trinickel aluminide (Ni3Al) (Pm-3m), atomic site-swapping disorder, S = 0.90, where S = 1 is full order and S = 0 a random alloy, magnetic moments started ferromagnetic | DFT-PBEsol (remark: any ferromagnetism of this host is weak, and may not be real) | average magnitude of the atomic magnetic moments 0.16 Bohr magnetons | largest absolute magnetic moment on any atom 0.72 Bohr magnetons